1. Ni4VAs2 in No. 136: r2SCAN volume that the moments add 2.89 %, magnetic deformation 1.05 %
2. FeMnLaSi2 in No. 119: r2SCAN volume that the moments add 5.65 %, magnetic deformation 1.11 %